{"compound": "freestanding Hf0.5Zr0.5O2 membrane with (001) faces and 12 cation layers, derived from the polar oIII polymorph (Pca2_1)", "system": "polar axis along c, alternating Hf and Zr planes, 2 H2O adsorbed on each surface and 1 H⁺ transferred from the positive to the negative surface per 26 Å² cell", "method": "r²SCAN+rVV10", "remark": "not checked against measurements", "cation sublattice layer spacing L7–L8 (L1 at the positive face of the polarization P) [angstrom]": 2.528, "cation sublattice layer spacing L8–L9 (L1 at the positive face of the polarization P) [angstrom]": 2.529, "cation sublattice layer spacing L9–L10 (L1 at the positive face of the polarization P) [angstrom]": 2.528, "cation sublattice layer spacing L10–L11 (L1 at the positive face of the polarization P) [angstrom]": 2.535, "cation sublattice layer spacing L11–L12 (L1 at the positive face of the polarization P) [angstrom]": 2.518}
{"compound": "amorphous indium gallium zinc oxide with an atomic ratio of In:Ga:Zn = 2:1:1", "system": "O atom (bonded to 2 In and 1 Ga; 3.69 Å from the defect) at an O vacancy (charge +2; the missing O was bonded to 4 In; nearest metals In at 2.1 Å, In at 2.2 Å, In at 2.6 Å, In at 2.9 Å and In at 3.5 Å)", "method": "r²SCAN", "remark": "such values missed their lab check; a learned potential made the glass", "¹⁷O quadrupolar coupling constant C_Q [MHz]": 4.84, "quadrupole asymmetry parameter η": 0.10}
{"compound": "β-silicon nitride", "system": "H–C complex (H(i)–C(Si)), total magnetization (μB): 0 for q = -1, 1 for q = -2", "method": "DD-r²SCAN", "remark": "it has rearranged away from the named sites; one charge is never the lowest (negative U)", "offset ΔQ of the potential energy curve minima for charge states -1 and -2 [amu^½ Å]": 3.58, "peak atomic displacement for the -1/-2 charge-state pair [angstrom]": 0.65}
{"compound": "4H-SiC(0001) surface with each topmost Si atom terminated by one H atom", "system": "etch step (*C)2SiF2 + HF(g) + H2O(g) → (*C)SiF3 + *CH + H2O(g) (HF breaking the Si-C back bond, with H2O as the proton's relay; once the site has reacted with 1 HF), computational cell spanning 0.98 nm² in the surface plane", "method": "RPBE//r²SCAN+rVV10", "remark": "not checked against measurements; on the hexagonally stacked one of this polytype's two terraces; other bonds change too", "net energy change from isolated reactants to isolated products [eV]": -0.49, "ΔE (separated reactants → adsorbed products) [eV]": -0.48, "desorption energy of the gas-phase product [eV]": -0.01}